Simulation summary

compound	symmetry	system	functional	remark	result
Cs₂EuO₂	P1̄, triclinic	-	r2SCAN	-	density 3.26 g/cm³; energy above competing phases 48 meV/atom; cohesive energy 3.78 eV/atom; states at Fermi level 0.73 per eV per atom
SiAs₄O₁₂	Cmmm, orthorhombic	-	r2SCAN	-	computed least direct gap 1.58 eV
TiSeF₈	P2₁/c, monoclinic	-	r2SCAN+rVV10	-	volume 14.5 Å³/atom
NiAl₂GeO₆	R3, rhombohedral	-	r2SCAN+U	-	energy above competing phases 52 meV/atom
Sc₆Ir₂B	P2₁/c, monoclinic	spin polarization neglected	r2SCAN	-	computed band gap 0.00 eV
DyZr₃N₂	P1̄, triclinic	-	r2SCAN	4f levels left out	computed band gap 0.00 eV
YBiO₄	P2/c, monoclinic	spin polarization neglected	r2SCAN+U+rVV10	-	density 7.71 g/cm³
VOF	Cmmm, orthorhombic	-	r2SCAN+U	-	shear modulus 101 GPa; Young's modulus 257 GPa